First-principles data

Within r²SCAN, O substituting for N in V3AsN (Cmcm) (1 in 6) is found to have an electronic density of states near the Fermi level (within about 0.4 eV) of 0.834 states/eV per atom.

Within PBEsol, the neutral S vacancy (VS) (site 2 of 2) in Y₈CSe₃S₄ (R-3m, No. 166) (32-site supercell) is found to have an electronic density of states near the Fermi level (within about 0.4 eV) of 0.374 states/eV per atom.

Within r²SCAN, the neutral Hg vacancy (VHg) (site 2 of 2) in ZnHg₂MgTe₄ (R3m, No. 160) (32-site supercell) is found to have a calculated widest band gap in the vicinity of the Fermi level of 0.714 eV and a calculated occupied-unoccupied gap of 0.000 eV.

The neutral Sr vacancy (VSr) in GaCaSrSi (Amm2, No. 38) (28-site supercell) was studied in PBEsol, where its electronic density of states near the Fermi level (within about 0.4 eV) equals 0.481 states/eV per atom.

Within r²SCAN, Al₃Ga₂P₃Sb₂ (Imm2, No. 44) is found to have a hole effective mass m_h* harmonically averaged over directions of 0.339 m0.

Within r²SCAN+rVV10, Au substituting for Zn (AuZn) in SnZnLi₂S₄ (Pc, No. 7) (x_Au = 25%) is found to have a total spin magnetic moment of the cell of 1 μB and a largest atomic spin magnetic moment of 0.278 μB.

Ag2In4AsPTe4 (C222) was studied in vdW-DF-cx, where its E_mix (ref. AgIn₂AsTe₂ and AgIn₂PTe₂, both I-4m2) equals -0.027 meV/atom.

NbZr₂Si₂ (P4/mbm, No. 127) was studied in r²SCAN, where its atomic volume equals 17.7 Å^3/atom.

Al substituting for Cd (site 4 of 5) in Cd7HgS7Se (Cm) (1 in 14) was studied in PBEsol, where its substitution energy E_sub equals -0.20 eV.

Within MVS, AlKSeS (C2, No. 5) is found to have an optical transition energy (median) of 7.904 eV.

Within r²SCAN, CoOsBaO₆(11-20) (P312, No. 149) (thickness t = 5.1 Å) is found to have a net magnetization of 0.33 μB/atom.

Within LDA, the (110) surface of Pt4Ni (I4/m) (12.9 Å film) (remark: doubtful: it includes the strain energy of another functional's geometry) is found to have a surface energy γ of 2.92 J m⁻².

AlCo₂Si (P4/mmm, No. 123) was studied in PBEsol, where its a equals 2.681 Å, its cell length c equals 6.044 Å, its D_calc equals 6.612 g/cm3, its average nearest-neighbor distance equals 2.380 Å and its separation of the closest pair of atoms equals 2.332 Å.

Within optB88-vdW, the (101) surface of NbMoN (P4/nmm) (11.4 Å film) (remark: doubtful: it includes the strain energy of another functional's geometry) is found to have a surface energy γ of 3.39 J m⁻².

Within PET-MAD-S 1.6 (machine-learned potential), In substituting for Al (InAl) (site 6 of 6) in Al₆Cu₂NiPt (P3m1, No. 156) (site fraction 1/24) is found to have a substitution energy E_sub of 0.74 eV.

Within PBEsol, Lu substituting for Er (LuEr) in ErH₂O₂Cl (P2₁/m, No. 11) (site fraction 1/4) is found to have an a of 6.165 Å, a unit cell dimension b of 3.535 Å, a cell length c of 6.470 Å, an average distance from the dopant site to its 6 nearest neighbors of 2.302 Å and an atomic volume change ΔΩ/Ω_0 of -0.446 %.

Br substituting for S (BrS) (site 1 of 3) in a sheet of Pt₂Hf₂S₃Se₅ (site fraction 1/9) was studied in HSE06 (remark: doubtful), where its work function φ equals 4.86 eV.

Within PBEsol, GaIn₄As₃Sb₂(11-20) (R3m, No. 160) (thickness t = 4.4 Å) is found to have a conduction band minimum below the vacuum level of 3.71 eV.

MnCeSi (P4/nmm, No. 129) was studied in r²SCAN+SOC, where its electronic density of states near the Fermi level (within about 0.4 eV) equals 1.740 states/eV per atom.

WTa₃O₆ (R3, No. 146) was studied in vdW-DF-cx (remark: doubtful: the cells may differ in a second way, such as a distortion that only some of them made, so their differences needn't come from the stated change), where its electronic density of states near the Fermi level (within about 0.4 eV) equals 0.529 states/eV per atom.

Within PET-OMat-S+D3(BJ) (machine-learned potential), RhTeBr (P3m1, No. 156) is found to have a lowest zone-centre optic mode frequency (negative when imaginary) of 111.2 cm⁻¹.

Within HSE06, Mo₆Ta₅Hf(001) (Immm, No. 71) (thickness t = 13.6 Å) is found to have an electronic density of states near the Fermi level (within about 0.2 eV) of 0.694 states/eV per atom.

Ga₃PdIr₂(101) (P4/mmm, No. 123) (thickness t = 8.4 Å) was studied in r²SCAN+SOC, where its electronic density of states near the Fermi level (within about 0.2 eV) equals 0.387 states/eV per atom.

Ga₃Ba₂Si (P-6m2, No. 187) was studied in GAM, where its electronic density of states near the Fermi level (within about 0.2 eV) equals 0.786 states/eV per atom.

Within r²SCAN+SOC, Al₃Zn₆AuAg₂La₁₂ (C2/m, No. 12) (remark: doubtful: it includes the strain energy of another functional's geometry) is found to have an E_mix (ref. La₄AgZn₂Al and La₄AuZn₂Al, both C2/m) of -1.497 meV/atom.

rock-salt ScSe (Fm-3m, No. 225) was studied in r²SCAN, where its electronic density of states near the Fermi level (within about 0.4 eV) equals 0.637 states/eV per atom.

W substituting for Ti (site 5 of 5) in Hf2ZrTi5N8 (R3m) (20% W) was studied in r²SCAN, where its a equals 3.084 Å, its cell length c equals 60.64 Å, its average distance from the dopant site to its 6 nearest neighbors equals 2.182 Å and its atomic volume change ΔΩ/Ω_0 equals 0.494 %.

Within r²SCAN+SOC, Au substituting for Ag (AuAg) in GaAgMgCa (F-43m, No. 216) (site fraction 1/8) (remark: doubtful: it includes the strain energy of another functional's geometry) is found to have a substitution energy E_sub of -0.87 eV.

Within LDA, the (110) surface of CrRh (P4/mmm) (7.4 Å film) (remark: doubtful: it includes the strain energy of another functional's geometry) is found to have a surface energy γ of 4.11 J m⁻².

Within LDA, a two-dimensional structure of MoWSSe₃ (P2₁/m, No. 11) (2-layer) is found to have a calculated energy band gap of 1.22 eV.

Within mBEEF, a neutral N-on-P antisite (NP) (site 1 of 4) in Al₆NP₄As (Pm, No. 6) (24-atom supercell, elemental reference states) (remark: doubtful: it includes the strain energy of another functional's geometry) is found to have a ΔE_f of 0.26 eV.

Within r²SCAN, HfScN(11-20) (P3m1, No. 156) (thickness t = 8.0 Å) is found to have an electronic density of states near the Fermi level (within about 0.2 eV) of 0.775 states/eV per atom.